DFT results

compound; symmetry; method; average electron effective mass [m0]
LaScGeO₅; C2/c, No. 15; DFT-r2SCAN; 0.58